Computed values

Compound	Space group	Method	Remark	Direction-averaged hole mass mh (harmonic mean) [m_e]
TaNbO5	Pmc21	LDA+U	doubtful	4.870